Computed values

Crystal & Symmetry & Theory & Remark & Bulk modulus B0 [GPa] \\
\hline
trigonal Sn4HfSe9Te & #156 & rVV10 & - & 34 \\
tetragonal PdTaTiHf & #99 & SevenNet-0 (machine-learned potential) & doubtful: it relaxed to a cell whose proportions differ from the given one's by over 8% & 159 \\
B2 RhSc & - & PET-OMAD-S (machine-learned potential) & - & 139 \\
trigonal Bi2Be2LiNa & #164 & PET-OMAD-S (machine-learned potential) & - & 32 \\
cubic Ni4AgW & #216 & EAM (force field) & - & 170 \\
Ti3S3Se2Te & P3m1 & rVV10 & - & 38 \\
cubic VMo2Ti & #216 & HSE06 & - & 220 \\
orthorhombic Co2MoHf2Ta & #42 & SevenNet-l3i5 (machine-learned potential) & - & 192 \\